First-principles data

[transition-state theory on optB88-vdW//r²SCAN+rVV10 (no better than guessing on published processes)] bare TiN(100) versus amorphous SiO2 with 4.1 OH per nm², initial uptake of tricarbonyl(trimethylenemethane)ruthenium after the inhibitor benzotriazole (100 Pa; a layer with a one-molecule gap in each cell wherever it stays), precursor at 10 Pa (remark: r2SCAN+rVV10 missed its lab check on sticking probabilities; first steps on ideal surfaces, not a film's selectivity; one patch of a glass that a learned potential made; the reference surface relaxed to a lower form; the slab has a lower form; this approach missed its lab check on selectivity; uptake on SiO2 may be too low; uptake on TiN(100) is rough): decimal log of the ratio of uptake rates on TiN(100) and on SiO2 at 150 °C = -32.9, decimal log of the ratio of uptake rates on TiN(100) and on SiO2 at 250 °C = -21.0